DFT results

WMo2STe4Se (space group Cm) / rev-vdW-DF2 / energy of mixing from WMo2SSe5 and WMo2STe5 in the Cm structure 6.816 meV/atom